Simulation summary

When orthorhombic LiCoVO₄ (Imma, orthorhombic) (element: Co) is calculated with PBEsol+U+V (U and V by linear response), the maximum local magnetic moment (PBEsol+U+V) is 2.61 μB.